Formula, Case, Functional, Remark, Result
Ge(100)-(2×1):H with one H per dimer atom, "reaction Ge-H* + BCl3 → Ge-Cl* + BHCl2, cell footprint 1.28 nm², gas pressure set to 10 Pa", transition-state theory on r2SCAN+rVV10, this method missed its lab check on sticking probabilities, "log10 of the net turnover frequency in s⁻¹ at 150 °C, neglecting competing reactions -2.9; log10 of the net turnover frequency in s⁻¹ at 250 °C, neglecting competing reactions -2.3; log10 of the net turnover frequency in s⁻¹ at 350 °C, neglecting competing reactions -1.8; log10 of the net turnover frequency in s⁻¹ at 450 °C, neglecting competing reactions -1.5"
sinoite (disilicon dinitride oxide), "V_{O} defect, overall spin moment 1 μB when the defect charge is +1, 0 μB when it is 0", HISS, "one charge is never the lowest (negative U); such barriers missed their lab check, and real ones can be far lower", "Eb,n (classical, CC diagram, q = +1 before capture) 2.16 eV; activation barrier for capture of an electron at charge +1, Marcus model 2.32 eV; ΔEb for hole capture, q = 0 (classical, from potential energy curves along the configuration coordinate) 0.00 eV; Marcus barrier height for hole trapping at the defect with charge 0 0.01 eV"